First-principles data

DFT (LDA) gives barium monoferrite (Fe2BaS4) (under uniaxial strain of -1% in the [100] direction) a maximum local spin moment of 2.536 μ_B.
DFT-r2SCAN predicts that Mn3SnO8 [P63mc] has a maximum local spin moment of 2.940 μ_B.
DFT-HSE06 predicts that Cs2InTiH6 [Fm-3m] has a maximum local spin moment of 0.873 μ_B.
DFT-PBEsol predicts that CoCdF4 [Cmmm] (AFM, alternating (110) planes) has a maximum local spin moment of 2.534 μ_B and an E − E(FM start) of -3.58 meV per Co atom.